Simulation summary

| Compound | Symmetry | Case | Functional | Remark | Result |
|---|---|---|---|---|---|
| reaction Ru(acac)2(CO)2* → Ru(acac)(CO)2* + acac* on Ru(0001) precovered with 7.5 H per nm² | - | 1.59 nm² cell, acac: acetylacetonate | RPBE//rev-vdW-DF2 | the saddle is mainly another motion than the bond's breaking; the reactant is unbound in this method, so this means little | intrinsic activation energy of the surface step, from the adsorbed reactant 0.79 eV |
| one He atom on free-standing pristine monolayer 1H-WSe2 | - | in its well within the opening | r2SCAN+rVV10 | - | perpendicular distance to the sheet mid-plane 0.00 angstrom; atoms-in-molecules (Bader) charge of the helium atom -0.09 e; d$_{min}$(guest He–sheet W) 1.77 angstrom; average in-plane displacement of the opening's nearest atoms away from the guest 0.20 angstrom; maximum atomic displacement in the sheet 0.25 angstrom; total spin moment M$_{s}$ 0.00 μ_B |
| Mo(110) (clean surface) | - | reaction FC6H4NH2 → C6H5FN* + H* (by C-H scission), lateral cell area 1.12 nm², under 10 Pa of gas | transition-state theory on rev-vdW-DF2//r2SCAN+rVV10 | this method missed its lab check on sticking probabilities; with estimated vibrations | log10 of the first-order rate constant for reaction of the adsorbed species, in s⁻¹, at 250 °C 6.4 |
| the gas-phase ion-pair formation e⁻ + WCp(CO)2(NO) → WCp(CO)(NO)⁻ + CO⁺ + e⁻ | - | - | ωB97M-V//ωB97X-D3(BJ) | not checked against measurements | 0 K thermochemical limit for the reaction 15.10 eV |
| wurtzite-type Al$_{0.67}$Sc$_{0.33}$N with gallium substituted on 16.7% of the cation sites | - | (0001) film, ε$_{xx}$ = ε$_{yy}$ = +3%, single SQS cell (Al$_{24}$Sc$_{16}$Ga$_{8}$N$_{48}$) | r²SCAN | the same calculation in r2SCAN+rVV10 missed its lab check | electromechanical coupling coefficient k_t² 32.3 % |
| gas-phase dissociative ionization e⁻ + SiMeCl → SiMe⁺ + Cl + 2 e⁻ | - | - | r2SCAN-D4//ωB97X-D3(BJ) | not checked against measurements | 0 K thermochemical limit for the reaction 11.68 eV |
| monoclinic P21/c polymorph of ZrO$_{2}$ doped with lanthanum (12.5% of metal sites, each cation plane normal to the polar phase's b axis filled before the adjacent one is started) and compensated by oxygen vacancies (3.12% of oxygen sites) | - | Zr$_{28}$La$_{4}$O$_{62}$ periodic cell, no epitaxial constraint, relaxed lattice | r2SCAN+rVV10 | not checked against measurements | polycrystalline bulk modulus in the Hill approximation 174 GPa; VRH shear modulus 77 GPa |
| wurtzite AlN | P6$_{3}$mc | carbon–vacancy complex ($\mathrm{C_{N}}$–$\mathrm{Va_{N}}$), most favourable atomic arrangement for each defect charge | HSE06 | not checked against measurements | P$_{min}$ (q = 0), lowest principal value of the elastic dipole tensor P$_{ij}$ (P > 0 for expansion) 1.5 eV; median of the three elastic dipole tensor eigenvalues for the defect with charge 0 (positive when the crystal tends to expand) 4.2 eV; largest principal value of the elastic dipole tensor in charge state 0 (positive for lattice expansion) 5.8 eV |
| Si-H-terminated α-cristobalite SiO$_{2}$(101) (4.9 groups/nm²) | - | reaction SiMe3(NMe2) → SiMe3* + NMe2* (opening one of the surface's Si-O bonds; SiMe3(NMe2) = (dimethylamino)trimethylsilane), 1.63 nm² of surface per supercell | ωB97M-V//r2SCAN+rVV10 | not checked against measurements | reaction energy from the separated reactants to the adsorbed products 0.68 eV |
| monoclinic (P21/c) ZrO2 with Ta on 12.5% of the cation sites and N on 6.25% of the anion sites | - | stress-free, one quasi-random Zr28Ta4O60N4 cell | LDA | not checked against measurements | shortest pseudocubic lattice parameter 5.071 angstrom; intermediate axis length of the pseudocubic unit cell 5.149 angstrom; longest edge of the pseudocubic cell 5.244 angstrom |
| amorphous HfO$_{2}$ with 6.7 OH/nm² | - | reaction O-H* + Ru(EtCp)(dmpd) → O-Ru(EtCp)* + Hdmpd (Ru(EtCp)(dmpd) = (2,4-dimethylpentadienyl)(ethylcyclopentadienyl)ruthenium), 1.19 nm² of surface per supercell | rev-vdW-DF2//r2SCAN+rVV10 | not checked against measurements; one patch of a glass that a learned potential made | reaction energy from the separated reactants to the adsorbed products -0.54 eV; net reaction energy with reactants and products at infinite separation 0.59 eV; product desorption energy 1.13 eV |
| amorphous In-Ga oxide (In:Ga = 1:1) | - | Ga atom (bonded to 4 O; 3.29 Å from the defect) at interstitial H (charge +1; as a hydroxyl; nearest metals In at 2.7 Å, In at 2.7 Å, In at 2.9 Å, Ga at 2.9 Å and In at 3.0 Å) | r²SCAN | such values missed their lab check; a learned potential made the glass | NQCC C_Q for Ga-71 -15.8 MHz; EFG asymmetry parameter η 0.36 |
| alpha-Al$_{2}$O$_{3}$ | R$\bar{3}$c | migration of the zinc interstitial, path: the lowest for long-range travel, charge +2 | PBEsol | not checked against measurements | migration energy 2.30 eV |
| Si(100)-(2×1) with two H per dimer, one on each dimer atom | - | reaction BuPO3H2 → O2P(OH)Bu* + H* (by O-H scission, opening one of the surface's Si-Si bonds; BuPO3H2 = butylphosphonic acid), lateral cell area 1.18 nm², under 10 Pa of gas | transition-state theory on optB88-vdW//r2SCAN+rVV10 | r2SCAN+rVV10 missed its lab check on sticking probabilities; a lower path may exist; with estimated vibrations | log10 of the first-order rate constant for reaction of the adsorbed species, in s⁻¹, at 250 °C 1.6 |
| low-density a-InGaZnO$_{4}$ model with ρ = 5.24 g·cm⁻³ | - | O atom (bonded to 1 In, 1 Ga and 1 Zn at 1.84 to 2.05 Å), defect-free, melt-quenched sample 6 | HSE06 on r2SCAN geometries | such values missed their lab check; a learned potential made the glass | oxygen-17 quadrupolar coupling C_Q 4.68 MHz |
| amorphous indium tungsten oxide (In:W = 14:1 in atomic ratio) with interstitial hydrogen | - | total charge -1, r(H–In)₁ = 1.72 Å, r(H–In)₂ = 2.42 Å, r(H···O) = 2.17 Å to the nearest O | r²SCAN | a learned potential made the glass; this method's wavenumbers just missed their lab check | highest-frequency H vibrational mode (harmonic) 1765 cm⁻¹; net charge on H by Bader partitioning -0.30 e |
| isomerization of the cyclic adsorbate cyclo[C(CH$_{2}$CH$_{3}$)(O)CHCHCHCH]* to ring-opened CH$_{3}$CH$_{2}$C(O)CHCHCHCH* on Ir(111) | - | - | harmonic transition-state theory on optB88-vdW//rev-vdW-DF2 | the same calculation in rev-vdW-DF2 missed its lab check on barriers | log10(k$_{f}$/s⁻¹) at 200 °C 6.2; log10(k$_{f}$/s⁻¹) at 300 °C 7.5; log10(k$_{f}$/s⁻¹) at 400 °C 8.4; base-10 logarithm of the reverse reaction rate constant in s⁻¹ at 300 °C 4.8 |
| the reaction Al(CH3)3* → Al(CH3)2* + CH3* on Al/Ni-terminated NiAl(110) precovered with 0.6 iPr-amd per nm² | - | 1.64 nm² cell, iPr-amd: N,N'-diisopropylacetamidinate | harmonic transition-state theory on rev-vdW-DF2 | this method missed its lab check on clean surfaces' barriers; may be too fast, as any rise to the separated fragments isn't counted | log10(k$_{f}$/s⁻¹) at 200 °C 11.5; log10(k$_{f}$/s⁻¹) at 300 °C 11.7; log10(k$_{f}$/s⁻¹) at 400 °C 11.9; log10(reaction probability per collision from the gas) at 300 °C, site blocking by the layer ignored 0.0 |
| W5 cluster on Pt(111) | - | lowest-energy structure found, unreacted with the surface | RPBE | the same calculation in r2SCAN+rVV10 missed its lab check; rests on an intact structure that is metastable against reacting with the surface | energy gain per atom on clustering of isolated adatoms (positive if clustering is favorable) 0.32 eV; adatom detachment energy (one atom, final state an isolated adatom) 0.37 eV; energy per atom relative to the bulk metal 1.44 eV; mean adsorption energy per atom relative to free atoms (positive = exothermic) 6.21 eV; splitting energy into 3-atom + 2-atom adsorbed clusters 1.25 eV |
| Mg_i in amorphous Ta$_{50}$N$_{32}$O$_{18}$ | - | initial guess: largest voids, structure relaxed, mean across sites | RPBE on r2SCAN geometries | the same calculation in r2SCAN missed its lab check; a learned potential made the glass; some hops don't start from their lowest state; a lower path may be missing; the glass settled further at some sites; single hops understate the barrier to diffusion | E$_{m}$ of the easiest single hop 1.24 eV; E$_{sol}$(TS) of the lowest-barrier hop, ref. bulk Mg 0.42 eV |
| MoF$_{6}$ + SiH$_{3}$ → MoF$_{5}$ + SiH$_{3}$F (abstraction, gas phase) | - | - | collision theory for hard spheres 5 Å across | not checked against measurements; no saddle was found, and the real rate may be far lower | base-10 logarithm of an upper limit to the limiting high-pressure rate constant k$_{∞}$ in cm³ molecule⁻¹ s⁻¹ at 100 °C -9.4; base-10 logarithm of an upper limit to the limiting high-pressure rate constant k$_{∞}$ in cm³ molecule⁻¹ s⁻¹ at 200 °C -9.3; base-10 logarithm of an upper limit to the limiting high-pressure rate constant k$_{∞}$ in cm³ molecule⁻¹ s⁻¹ at 300 °C -9.3; base-10 logarithm of an upper limit to the limiting high-pressure rate constant k$_{∞}$ in cm³ molecule⁻¹ s⁻¹ at 400 °C -9.2 |
| gas-phase reaction Hf(CH3)2Cp2 + SiH(OSiH3)3 → HfH(CH3)2Cp + Si(OSiH3)3(cyclo[CHCHCHCHCH]) | - | second reactant: a molecular model of a hydride; surface modeled: silica | ωB97X-D3(BJ) | - | ΔS$_{r}$(T = 298 K, P = 1 bar) 38.1 J/(mol K); zero-point energy correction to the reaction enthalpy -15.6 kJ mol⁻¹ |
| isolated neutral Ru–La atom pair | - | zero of energy at infinitely separated atoms, lowest electronic state obtained | scalar-relativistic CCSD(T) | not checked against measurements | interatomic potential energy U(r) at r = 1.2 Å 94.03 eV; interatomic potential energy U(r) at r = 1.3 Å 55.34 eV; interatomic potential energy U(r) at r = 1.4 Å 31.24 eV; interatomic potential energy U(r) at r = 1.5 Å 16.14 eV; interatomic potential energy U(r) at r = 1.6 Å 6.733 eV |
| otherwise clean Si(001)-2×1, with its top layer of Ge | - | reaction AsH* → As* + H* (decomposition of an adsorbed fragment; the group's H moves to a surface Ge atom that is two bonds from its site) bridging the two atoms of one dimer (Ge and Ge), simulation box cross-sectional area: 2.36 nm2 | transition-state theory on rev-vdW-DF2//r2SCAN+rVV10 | r2SCAN+rVV10 missed its lab check on barriers | common logarithm of the barrier-crossing rate coefficient in s⁻¹ at 400 °C 5.2; common logarithm of the barrier-crossing rate coefficient in s⁻¹ at 600 °C 6.9; common logarithm of the barrier-crossing rate coefficient in s⁻¹ at 800 °C 8.1; common logarithm of the barrier-crossing rate coefficient in s⁻¹ at 1000 °C 8.8 |